We ran r²SCAN on S on C's site next to a vacancy of C in 4H-SiC in P63mc (4H polytype, charge +1, Cs symmetry, atom: the defect's S, with 4 Si as neighbours) and found that its on-site IFC along the stiffest principal axis (rest of the lattice fixed) is 20.8 eV/Å², its on-site force constant along the intermediate principal axis (all other atoms fixed) is 20.2 eV/Å² and its self-force constant along the softest principal axis with the rest of the lattice frozen is 13.7 eV/Å².